HfO2 in Pca21, Si on Hf's site, charge 0, C1 symmetry; HSE06 at r2SCAN's lattice; ⟨d(Si–O)⟩ (defect Si, 2 neighbors, 96-site cell, 1 k-point) 1.746 Å